First-principles data

## GeO6SnZn2 in R3, +0.75% equibiaxial strain in (0001)
GLLB-SC results
harmonic mean of the directional hole effective masses: 2.962 mₑ